DFT results

diamond cubic silicon [No. 227], complex of substitutional selenium and a lattice vacancy, charge +1, spin 1/2, about Cs symmetry, nucleus: Si with 4 Si at 2.35 to 2.36 Å, 5.92 Å from the atom with the most spin, mean of 2 alike by r2SCAN on HSE06 geometries (remark: the isotropic part lacks core polarization) → A_iso(²⁹Si) -12.5 MHz, anisotropic ²⁹Si hyperfine constant b (A∥ = a + 2b) -2.04 MHz
4H-SiC [P63mc], Mn on Si's site, 4H polytype, charge 0, spin 3/2, on the hexagonal site of Si, about C3v symmetry, nucleus: Si with 4 C at 1.85 to 1.89 Å, 3.09 Å from the atom with the most spin, mean of 3 alike by DD-PBE0 on HSE06 geometries (remark: may be spin-contaminated; the isotropic part lacks core polarization) → A_iso(²⁹Si) -2.75 MHz, anisotropic ²⁹Si hyperfine constant b (A∥ = a + 2b) -0.51 MHz